DFT results

formula & system & method & remark & result \\
\hline
an O vacancy with added Cl near the interface of amorphous Al2O3 on amorphous SiO2 & 0.6 Å into the amorphous Al2O3 from interface 1 & HSE06 & one site in one model & total spin magnetisation in charge state +1 0.00 Bohr magnetons; nearest-neighbor distance of the Cl atom, to Si, charge state +1 2.084 Å; intrinsic atomic orbital (IAO) partial charge of Cl in charge state +1 -0.08 e \\
pristine (100) facet of Cu & ordered monolayer of the carboxylic acid C13H10O2 (R-COOH → RCOO* + ½ H2, R = biphenyl-4-yl), Γ = 4.51 molecules nm⁻², 2/cell & optB88-vdW on rev-vdW-DF2 geometries & this kind of calculation missed its lab check; such changes were mostly too negative; noisy by about 0.05 eV & ΔΦ -1.38 eV \\